Simulation summary

[r2SCAN meta-GGA] MgGa2SiN4 in I-42m, (102) surface, ending in MgGa2SiN4 over MgGa2SiN4: filled surface-state level above E_v = 0.70 eV, offset of the empty surface band minimum below the bulk CBM = 0.44 eV, scalar surface stress ½ Tr f (positive if tensile) = -0.7 N/m
[r2SCAN+rVV10] α-CsCl (211), CsCl termination above CsCl: filled surface-state level above E_v = 0.19 eV, scalar surface stress ½ Tr f (positive if tensile) = 0.2 N/m
[r2SCAN meta-GGA] BaMo3O10 in P21/c, (10-1) surface, ending in 2 O over O, Mo, MoO, O, half a plane of O, Ba, O, Mo, 2 O, O, 2 O, O and Mo, pattern: 2 of 2 that end so: filled surface-state level above E_v = 0.42 eV, scalar surface stress ½ Tr f (positive if tensile) = 0.3 N/m
[r2SCAN meta-GGA] Na3BeAlSi2O8 in P21212, (001) surface, ending in BeO2 over 2 Na: filled surface-state level above E_v = 0.59 eV, offset of the empty surface band minimum below the bulk CBM = 0.98 eV, scalar surface stress ½ Tr f (positive if tensile) = -1.2 N/m
[r2SCAN meta-GGA] 6H-perovskite Ru₂LaBa₃O₉ (0001), half a layer of La termination above 3 O: filled surface-state level above E_v = 0.17 eV, scalar surface stress ½ Tr f (positive if tensile) = 0.7 N/m
[r2SCAN+rVV10] CaY2Se2S2 in P2/m, (10-1) surface, ending in half a plane of YS2 over Se: filled surface-state level above E_v = 0.68 eV, scalar surface stress ½ Tr f (positive if tensile) = 0.8 N/m
[r2SCAN+rVV10] C₂H₁₂F₆N₂O₆P₂U₂ (011) in P1̄, HF termination above H and O: filled surface-state level above E_v = 0.12 eV, scalar surface stress ½ Tr f (positive if tensile) = -0.1 N/m
[r2SCAN meta-GGA] BiHP₄O₁₂ (001) in P1̄, O termination above O and PO: filled surface-state level above E_v = 0.46 eV, offset of the empty surface band minimum below the bulk CBM = 0.52 eV, scalar surface stress ½ Tr f (positive if tensile) = 0.3 N/m
[r2SCAN meta-GGA] ordered Sr₀.₅Ca₀.₅O (101̄4) in R3̄m, SrCaO₂ termination above SrCaO₂: filled surface-state level above E_v = 0.17 eV, offset of the empty surface band minimum below the bulk CBM = 0.56 eV, scalar surface stress ½ Tr f (positive if tensile) = 1.9 N/m
[r2SCAN+rVV10] SiTe2 in I-42d, (101) surface, ending in half a plane of Te over Te and Si: filled surface-state level above E_v = 0.15 eV, offset of the empty surface band minimum below the bulk CBM = 0.20 eV, scalar surface stress ½ Tr f (positive if tensile) = 0.1 N/m
[r2SCAN meta-GGA] ZnCaO₂ (010) in Pna2₁, O termination above CaZn, O, O and CaZnO: filled surface-state level above E_v = 0.15 eV, scalar surface stress ½ Tr f (positive if tensile) = 0.5 N/m
[r2SCAN meta-GGA] ScLa₃O₆ (213̄4) in R3̄, LaO termination above LaO and O: filled surface-state level above E_v = 0.44 eV, offset of the empty surface band minimum below the bulk CBM = 1.04 eV, scalar surface stress ½ Tr f (positive if tensile) = 0.2 N/m